DFT results

crystal, symmetry, theory, volume [Å³/atom]
CrTiC₂, R3m, SevenNet-0 (machine-learned potential), 9
HgZnCd₂Te₄, Pm, r2SCAN, 34
MgBa₃O, Pm-3m, optB88-vdW, 34
Cu₂ScLaO₄, P-3m1, MACE-MPA-0+D3(BJ) (machine-learned potential), 15